DFT results

1. pristine Ru(0001), surface Ru atom (bonded to 9 Ru, and to O of the adsorbate; level with the adsorbate-free surface's top heavy atom; one of 2 alike) beside intact adsorbed HCHO, coverage 0.99 per nm²: r2SCAN on r2SCAN+rVV10 geometries ground-state q_Bader(Ru) 0.16 e, Bader atomic charge q(Ru) in the core-hole final state, hole charge counted -0.13 e